Relaxed structures from a DFT study of Si on Hf's site next to Sn on Hf's site in HfO2 (P21/c)

They can include metastable forms and reference structures, such as a clean host or a free molecule. Learned potentials proposed many of the starting structures, and made any amorphous part.

A periodic cell (Hf46O96SiSn, charge +1, net moment 1 μB), relaxed in r2SCAN:
144
Lattice="-4.2421 10.3633 -5.2226 4.2421 10.3633 5.2226 11.0983 -5.1817 -5.2226" pbc="T T T"
Hf 7.775 7.569 -8.972
O 6.053 6.565 -8.173
O 6.607 3.895 -7.836
O 6.678 9.118 -7.714
O 8.463 1.779 -6.996
O 3.401 6.884 -7.037
O 8.451 6.863 -7.029
Hf 5.108 7.967 -6.801
Hf 5.151 2.85 -6.749
Hf -0.015 7.992 -6.744
Hf 7.319 0.227 -6.313
Hf 2.195 5.391 -6.309
Hf 2.208 10.571 -6.312
Hf 7.341 10.58 -6.322
O 9.05 -0.85 -6.037
O 3.879 4.279 -6.026
O 8.827 4.491 -6.012
Si 7.764 5.762 -6.029
O 6.139 6.171 -6.012
O 9.017 9.449 -6.003
O -1.187 9.5 -6.032
O 3.941 9.493 -6.04
O 10.86 -3.847 -5.358
O 5.744 1.275 -5.35
O 10.841 11.703 -5.355
O 10.853 1.357 -5.345
O 0.628 6.514 -5.32
O 10.825 6.526 -5.325
O 5.75 11.633 -5.345
O 0.633 11.695 -5.33
O 6.174 8.818 -5.077
O 1.123 9.027 -5.104
O 6.132 3.725 -5.036
O 3 6.103 -4.467
O 8.053 6.206 -4.452
O 8.069 0.88 -4.413
O 2.935 11.22 -4.404
O 8.051 11.207 -4.424
O -2.157 11.255 -4.436
Hf 4.658 4.875 -4.165
Hf 9.772 15.252 -4.154
Hf 9.775 -0.205 -4.137
Hf 9.791 4.973 -4.059
Hf 4.641 10.136 -4.144
Hf -0.446 10.156 -4.14
Hf 9.806 10.172 -4.133
Hf 6.864 2.356 -3.7
Hf 11.977 2.371 -3.713
Hf 1.765 7.547 -3.707
Hf 11.995 7.559 -3.693
Hf 1.764 12.736 -3.698
Hf 6.872 12.712 -3.681
Hf 11.958 12.792 -3.695
Sn 6.946 7.705 -3.531
O 8.591 -1.7 -3.415
O 3.458 3.489 -3.389
O 8.571 3.506 -3.402
O -1.645 8.673 -3.403
O 3.463 8.665 -3.398
O -1.634 13.834 -3.384
O 3.476 13.811 -3.414
O 8.531 13.833 -3.417
O 8.661 8.693 -3.349
O 5.388 6.478 -2.935
O 5.302 1.26 -2.718
O 10.415 1.271 -2.733
O 10.412 6.434 -2.701
O 0.159 6.483 -2.705
O 0.177 11.633 -2.717
O 5.288 11.613 -2.716
O 10.431 11.607 -2.728
O 5.309 16.797 -2.713
O 5.802 -1.259 -2.494
O 0.67 3.947 -2.499
O 5.77 3.933 -2.461
O 10.911 3.921 -2.499
O 0.668 9.119 -2.484
O 5.807 9.134 -2.481
O 10.942 9.1 -2.484
O 0.68 14.298 -2.486
O 5.781 14.28 -2.495
O 2.498 1.728 -1.81
O 7.62 1.722 -1.782
O 12.741 1.683 -1.836
O 2.531 6.864 -1.839
O 7.66 6.895 -1.767
O 12.727 6.899 -1.798
O 2.488 12.09 -1.788
O 7.642 12.069 -1.808
O 2.5 17.287 -1.804
Hf -0.895 2.81 -1.528
Hf 4.218 2.806 -1.502
Hf 9.337 2.786 -1.512
Hf -0.941 8.023 -1.536
Hf 4.203 8.002 -1.534
Hf 9.4 8.006 -1.463
Hf -0.848 13.199 -1.509
Hf 4.222 13.172 -1.515
Hf 1.332 0.214 -1.107
Hf 1.316 5.408 -1.092
Hf 6.465 5.376 -1.099
Hf 11.564 5.386 -1.068
Hf 1.315 10.594 -1.09
Hf 6.467 10.611 -1.067
Hf 1.345 15.784 -1.085
O 3.022 4.291 -0.782
O 8.162 4.298 -0.794
O 13.26 4.268 -0.816
O 3.013 9.469 -0.803
O 8.155 9.47 -0.777
O 3.051 14.693 -0.809
O 4.88 6.497 -0.194
O 9.983 6.499 -0.092
O 4.864 11.698 -0.106
O 0.265 19.388 0.049
O 5.355 3.845 0.129
O 10.458 3.81 0.11
O 0.253 3.852 0.114
O 5.341 9.022 0.102
O 10.499 9.015 0.125
O 0.118 9.052 0.102
O 0.258 14.214 0.109
O 5.354 14.218 0.12
O 7.174 6.028 0.816
O 12.292 6.034 0.799
O 2.071 6.066 0.791
O 2.041 11.212 0.812
O 7.186 11.246 0.822
O 2.051 16.418 0.824
Hf 8.903 4.948 1.101
Hf 3.789 4.968 1.078
Hf 3.786 10.144 1.083
Hf 8.911 10.152 1.093
Hf 3.77 15.347 1.092
Hf 11.124 7.534 1.531
Hf 6.023 7.56 1.497
Hf 5.989 12.744 1.527
O 2.587 8.647 1.791
O 7.731 8.637 1.805
O 2.615 13.808 1.79
O 4.444 6.449 2.46
O 4.425 11.625 2.491
O 4.921 9.114 2.692
Hf 3.368 7.982 3.663
